We ran r2SCAN+rVV10 on Cs2Hg3S4 (Ibam, no. 72) and found that its crystallographic density D_x is 6.33 g/cm³, its E_compound − E_competing phases is -40 meV per atom and its cohesive energy of the solid is 2.54 eV/atom.
When La2NiPd5 (P4/mmm) is calculated with DFT-r2SCAN, the crystallographic density D_x is 9.99 g/cm³, the E_compound − E_competing phases is 82 meV per atom, the cohesive energy of the solid is 4.78 eV/atom and the DOS at the Fermi level is 0.28 per eV per atom.